Calculated properties

When monoclinic titanium dioxide (space group Pc, No. 7) is calculated with DFT-r2SCAN, the formation energy is -3.25 eV atom⁻¹. Experimentally, TiO2 (phase not stated) has a formation enthalpy of -939.7 kJ/mol (298.15 K).
When orthorhombic Ni6IrZn3Ga2C (space group Pmmm, No. 47) is calculated with DFT-r2SCAN, the total magnetic moment per atom is 0.00 Bohr magnetons per atom.
When pyrite-type cobalt ditelluride is calculated with r2SCAN+rVV10, the total magnetic moment per atom is 0.32 Bohr magnetons per atom.
We ran DFT-r2SCAN on WIrSi (space group Pnma) and found that its largest local moment is 0.35 Bohr magnetons, its saturation magnetisation μ_0M_s is 0.00 T, its Fermi-level spin polarization magnitude is 0.00 % and its energy of the lowest non-ferromagnetic order relative to the ferromagnetic state is -17 meV per magnetic atom.
When orthorhombic BaLaAu3 (space group Cmcm, No. 63) is calculated with DFT-r2SCAN, the bulk modulus K is 57 GPa.
When orthorhombic Ta3Se7 (space group Pmmn, No. 59) (without spin polarization) is calculated with r2SCAN+rVV10, the formation energy is -0.82 eV atom⁻¹.
When tetragonal La3ThNb8Al16 (space group P4/mmm, No. 123) is calculated with DFT-r2SCAN, the formation energy is -0.41 eV atom⁻¹.
We ran DFT-r2SCAN on tetragonal VFe2Co3Pd6 (space group P4/mmm, No. 123) and found that its bulk modulus K is 185 GPa.